[rev-vdW-DF2] Co(0001) with an adlayer of F atoms, cell cross-section 0.85 nm^2: work function (15.3 per nm²) = 7.52 eV, mean Bader charge per adsorbate (15.3 per nm²) = -0.60 e, work function (18.8 per nm²) = 7.52 eV, mean Bader charge per adsorbate (18.8 per nm²) = -0.58 e
[r²SCAN+rVV10] Sc-substituted polar orthorhombic ZrO2 with Sc on 6.25% of cation sites and 1.56% of the O sites vacant to compensate it, uniform cation-plane-crossing switching path through Pbcm (oxygen crosses), (001) film, ε_biax = -1%, one quasirandom Zr30Sc2O63 cell (remark: this method missed its lab check; real films switch at far lower fields): intrinsic coercive field from the path's steepest slope (forward) = 15.1 MV/cm, intrinsic coercive field from the path's steepest slope (backward) = 14.6 MV/cm
[r²SCAN+rVV10] initially unpassivated gold (100) surface with bromine adsorbed to an areal density of 8.9 atoms/nm², 1.34 nm^2 surface supercell (remark: a rebuilt layer, which a real surface needn't reach): mean Bader charge (added Br bonded to 2 Au) = -0.25 e, mean Br-Au bond length (added Br bonded to 2 Au) = 2.585 Å
[PW6B95-D3(BJ)//ωB97X-D3(BJ)] the gas-phase oxidative addition RhCl(CO) + N2H4 → Rh(NH2)2Cl(CO) (remark: the same calculation in ωB97M-V missed its lab check on activation energies; part of the path wasn't followed, so the barrier may be higher; a far lower saddle may exist): transition-state enthalpy at 298 K (relative to the separated reactants, triplet path) = 52.3 kJ/mol
[r²SCAN+rVV10 on rev-vdW-DF2 geometries] bare W(110), ordered monolayer of the sulfonic acid C6H6O3S (R-SO3H → RSO3* + ½ H2, R = phenyl), 3.54 molecules per nm², 1 per cell (remark: this kind of calculation missed its lab check; such changes were mostly too negative): change in work function on coating = -3.34 eV
[rev-vdW-DF2//r²SCAN+rVV10] amorphous SiO2 with 4.1 OH per nm², reaction O-H* + Hf(MeCp)2Me(OMe) → O-Hf(MeCp)2Me* + MeOH (Hf(MeCp)2Me(OMe) = methoxo(methyl)bis(methylcyclopentadienyl)hafnium) at a full inhibitor layer of acetic acid (bound by AcOH + OH* → C2H3O2* + H2O; 3.4 per nm²), 1.45 nm² cell (remark: not checked against measurements; a spectator ligand has slipped on or left its metal; from a constrained structure, not a true saddle; one patch of a glass that a learned potential made; the slab has a lower form): transition-state energy (relative to the separated reactants) = 1.29 eV, activation barrier (from the adsorbed state) = 2.05 eV, shift of the transition-state energy by the inhibitor (inhibited less uninhibited surface, each at its best site) = 2.02 eV
[r²SCAN+rVV10] free-standing single layer of 1T-PtS2 with one adsorbed nickel atom (remark: such values missed their lab check): transition level above valence band (+2/+1) = -0.62 eV, transition level below conduction band (+2/+1) = 2.68 eV, transition level relative to the vacuum level (+2/+1) = -7.30 eV
[r²SCAN+rVV10] 3-atom rhodium nucleus on the clean TiC(100) surface, unreacted with the surface (remark: this method missed its lab check; rests on an intact structure that is metastable against reacting with the surface): energy of the heaped or upright form less the flat-lying form = 1.79 eV
[RPBE + a Boltzmann size-effect model] LuIr3B2 (P6/mmm, #191), single-crystalline, (0001) top surface, I ∥ [11-20], specularity parameter p = 0 at all surfaces (remark: not checked against measurements; its bulk resistivity comes from a calculation that missed its lab check; the phonons aren't converged; the lattice has imaginary phonons at 295 K in one or more functionals): thin-film resistivity at 295 K (5 nm thick) = 142 μΩ cm, thin-film resistivity at 295 K (10 nm thick) = 129 μΩ cm, thin-film resistivity at 295 K (20 nm thick) = 122 μΩ cm
[transition-state theory on HSE06-D3(BJ)//r²SCAN+rVV10] wz-CoO(0001) with 5.7 bridging OH nm⁻², as a model of the native oxide on cobalt, reaction OH* + BuPO3H2 → O2P(OH)Bu* + H2O (BuPO3H2 = butylphosphonic acid), 1.40 nm² slab cell, gas phase at 10 Pa (remark: not checked against measurements; an upper limit; with estimated vibrations): Arrhenius activation energy of desorption of the gaseous product (250 °C) = 1.23 eV, log10 of the rate constant of desorption of the gaseous product in s⁻¹ (250 °C) = 4.1
[r²SCAN+rVV10//rev-vdW-DF2] CH3O overlayer on Ir(211), cell cross-section 1.09 nm^2 (remark: the surface itself rearranges): mean formation energy per adsorbate (12.8 per nm², against CH4(g), H2O(g) and H2(g)) = 1.62 eV
[RPBE//rev-vdW-DF2] the reaction Si(CH3)(OH)* → CH3* + SiOH* on Ru(0001): activation barrier from the adsorbed reactant = 0.49 eV
[DFT-PBEsol] anatase-phase TiO2 with 2 Al substituted for Ti and 1 O atom removed in a cell of 8 formula units, lowest arrangement found, (001) film at +2% biaxial strain, space group P-1, the ideal anatase cell's axes a ≤ b (remark: the same calculation in r2SCAN+rVV10 missed its lab check; r2SCAN+rVV10 missed a lab check of how strain shifts anatase's soft mode): soft-mode frequency along a = 350 cm-1, soft-mode frequency along b = 66 cm-1, soft-mode frequency along c = 395 cm-1, soft-mode share of the ionic permittivity along a = 0.17, soft-mode share of the ionic permittivity along b = 0.12, soft-mode share of the ionic permittivity along c = 0.12
[r²SCAN+rVV10] AlH3(NMe3) adsorbed on bare RuAl(110), molecular adsorption, coverage 1.00 nm⁻² (remark: this method missed its lab check; partly dissociated, with a bond stretched by over 18%): adsorption energy (negative if bound) = -4.13 eV
[rev-vdW-DF2] SiH3Cl adsorbed on bare NiSi(010), in the setting Pnma, whose b is the shortest axis, coverage 0.89 per nm², intact (remark: may include a relaxation of the slab itself; partly dissociated, with a bond stretched by over 18%; the thin slab distorts; the surface is metastable, as it has a lower form; at best metastable, as a reacted form is lower in r2SCAN+rVV10): shortest bond from adsorbate Cl to surface Ni = 2.31 Å
[ωB97M-V//PBE0-D3(BJ)] gaseous NiCl2(OH2): energy of the broken-symmetry singlet relative to the triplet = 59.7 kJ/mol